reaction Ru(PhEt)(chd)* → Ru(chd)* + PhEt* on Ru(0001) precovered with 3.8 NH per nm², 1.59 nm² cell, PhEt: ethylbenzene, chd: 1,3-cyclohexadiene; r²SCAN+rVV10//rev-vdW-DF2 (remark: the same calculation in rev-vdW-DF2 missed its lab check on clean surfaces' barriers; the clean surface's value is doubtful); transition-state destabilisation relative to the clean surface, both energies referenced to the gas (positive = less stable) 0.40 eV
the reaction Rh(CH2CHCHCH2)(Cp)* → Rh(CH2CHCHCH)(Cp)* + H* on Rh(111) precovered with 1.9 (Cp) per nm², 1.57 nm² cell; optB88-vdW//rev-vdW-DF2 (remark: the same calculation in rev-vdW-DF2 missed its lab check on clean surfaces' barriers; it binds differently on the clean surface); transition-state destabilisation relative to the clean surface, both energies referenced to the gas (positive = less stable) 1.14 eV
the reaction Mo((CH3)3CN)2Cl2* → Mo((CH3)3CN)2Cl* + Cl* on Mo(110) precovered with 3.4 C2H5 per nm², 1.75 nm² cell; r²SCAN+rVV10//rev-vdW-DF2 (remark: the same calculation in rev-vdW-DF2 missed its lab check on clean surfaces' barriers; the saddle has no imaginary mode on a rigid slab; the clean surface's value is doubtful); transition-state destabilisation relative to the clean surface, both energies referenced to the gas (positive = less stable) 1.61 eV